First-principles data

We ran r2SCAN meta-GGA on a (01-12)-oriented Chevrel-phase Mo6SmS8 surface and found that its E_surf is 0.7 J m-2. When a (20-1)-oriented NiLa2 surface (C2/m) is calculated with r2SCAN meta-GGA, the E_surf is 0.6 J m-2. We ran r2SCAN meta-GGA on a (131)-oriented Nb3GeC surface (Cmcm) and found that its E_surf is 2.2 J m-2. When a (301)-oriented Pt8Fe surface (I4/mmm) is calculated with r2SCAN meta-GGA, the E_surf is 1.8 J m-2. We ran r2SCAN meta-GGA on a (114)-oriented Al4PtTb2Si2 surface (I4/mmm) and found that its E_surf is 1.2 J m-2. When a (24-1)-oriented RhIn7Ag8Te8Se8 surface (C2) is calculated with r²SCAN+rVV10, the E_surf is 0.5 J m-2. We ran r²SCAN+rVV10 on the (201) surface of BaPr2CuO5 (P4/mbm) and found that its E_surf is 1.4 J m-2. We ran r2SCAN meta-GGA on a (101)-oriented PdNi2 surface (Immm) and found that its E_surf is 1.7 J m-2. We ran r2SCAN meta-GGA on the (0001) surface of V2Ru3Be (P-3m1) and found that its E_surf is 3.4 J m-2. When a (01-18)-oriented InAsTe3 surface (R3m) is calculated with r2SCAN meta-GGA, the E_surf is 0.2 J m-2. We ran r²SCAN+rVV10 on a (20-21)-oriented Ta3AsTe3 surface (P63/m) and found that its E_surf is 1.0 J m-2. We ran r2SCAN meta-GGA on a (321)-oriented tetragonal pentamolybdenum trisilicide surface (I4/mcm) and found that its E_surf is 2.6 J m-2. We ran r2SCAN meta-GGA on a (110)-oriented BaLi2SiSe4 surface (I-42m) and found that its E_surf is 0.4 J m-2. When a (20-1)-oriented Fe5Ge surface (C2/m) is calculated with r2SCAN meta-GGA, the E_surf is 2.2 J m-2. We ran r2SCAN meta-GGA on the (1-11) surface of Zr7N8 (P-1) and found that its E_surf is 1.6 J m-2. We ran r2SCAN meta-GGA on a (113)-oriented Al3Ga2ZnTa2 surface (P-4m2) and found that its E_surf is 1.9 J m-2. We ran r2SCAN meta-GGA on a (110)-oriented GaSc2Ge surface (Amm2) and found that its E_surf is 1.2 J m-2. We ran r2SCAN meta-GGA on a (111)-oriented InPt7 surface (Fm-3m) and found that its E_surf is 1.5 J m-2. When the (01-18) surface of Ta2Mo5 (R-3m) is calculated with r2SCAN meta-GGA, the E_surf is 3.4 J m-2. When the (211) surface of NdPt3 (Pm-3m) is calculated with r2SCAN meta-GGA, the E_surf is 1.5 J m-2. When a (01-12)-oriented GaNi2Ge3 surface (R3m) (NSP calculation) is calculated with r2SCAN meta-GGA, the E_surf is 0.9 J m-2. We ran r2SCAN meta-GGA on the (100) surface of TiCdAl2 (P4/mmm) and found that its E_surf is 1.5 J m-2. We ran r2SCAN meta-GGA on a (111)-oriented Hf3B3C surface (Cmcm) and found that its E_surf is 2.5 J m-2. We ran r2SCAN meta-GGA on a (0001)-oriented Ti8CrLa7Sb8O48 surface (P312) and found that its E_surf is 1.2 J m-2. When a (311)-oriented RuTcV2 surface (Fm-3m) is calculated with r2SCAN meta-GGA, the E_surf is 3.1 J m-2. When a (11-22)-oriented η-Zn2Mg surface (P63/mmc) is calculated with r2SCAN meta-GGA, the E_surf is 1.0 J m-2. When a (101)-oriented ordered Ba0.25Sr0.75Ag surface (Pm) is calculated with r2SCAN meta-GGA, the E_surf is 0.5 J m-2. We ran DFT (PBEsol) on a (10-13)-oriented rocksaline MoMgN2 surface and found that its E_surf is 2.8 J m-2. We ran r²SCAN+U+rVV10 on a (110)-oriented Ni2CdO4 surface (I41/amd) (remark: may be polar) and found that its E_surf is 1.4 J m-2. We ran r2SCAN meta-GGA on a (11-20)-oriented InCdAsS surface (R3m) and found that its E_surf is 0.5 J m-2. We ran r2SCAN meta-GGA on the (100) surface of SmGa (Fm-3m) and found that its E_surf is 0.8 J m-2. We ran r2SCAN meta-GGA on a (114)-oriented GaZn8Si7Sb16 surface (I-4) and found that its E_surf is 0.6 J m-2.